Computed values

[r²SCAN with HSE06 band edges] perovskite YGaO3, N_{O}, Wyckoff position 8d at (0.2, 0.55, 0.7), chemical potential limit that minimizes the defect formation energy: energy of formation for net charge +2 with the electron chemical potential at the VBM = -0.26 eV
[r²SCAN with HSE06 band edges] F6 Ge1 K2 (P-3m1), Sb_{Ge}, at the chemical potential limit most favorable to the defect: energy of formation for net charge 0 with the electron chemical potential at the VBM = 1.04 eV
[r²SCAN with HSE06 band edges] Ga1 O6 Sr2 Ta1 (I4/m), N_{O}, site 4e, (x, y, z) = (0, 0, 0.25), μ limit with the lowest defect E_form: energy of formation for net charge +2 with the electron chemical potential at the VBM = -0.44 eV
[r²SCAN with HSE06 band edges] GaAl2P3 (Cc), Al vacancy, site 4a at 0.5 0.08 0.5, in the growth that favours it most (remark: further charges may be stable): energy of formation for net charge +3 with the electron chemical potential at the VBM = 1.51 eV, energy of formation for net charge +2 with the electron chemical potential at the VBM = 2.09 eV, energy of formation for net charge -1 with the electron chemical potential at the VBM = 4.73 eV, energy of formation for net charge -2 with the electron chemical potential at the VBM = 6.11 eV, energy of formation for net charge -3 with the electron chemical potential at the VBM = 7.82 eV